First-principles data

Ba5Ca [P4/mmm], (101) surface, 13.7 Å film | HSE | work function Φ: 2.3 eV
(101)-oriented V<sub>5</sub>W<sub>4</sub>Ru surface [P4/mmm], film thickness 8.9 Å | BEEF-vdW | work function Φ: 4.1 eV